the aqueous equilibrium [Cr(C2H4NO2)(H2O)4]²⁺ + C2H4NO2⁻ ⇌ [Cr(C2H4NO2)2(H2O)2]⁺ + 2 H2O, ligand, in any protonation state: glycinate by PBE0-D3(BJ)/SMD//B3LYP-D4 with 12 explicit outer waters (remark: the same calculation in ωB97M-V/SMD missed its lab check; the method's mean absolute error on like measurements is 3.3 log units) => log stability constant (log₁₀ K) at 25 °C 9.7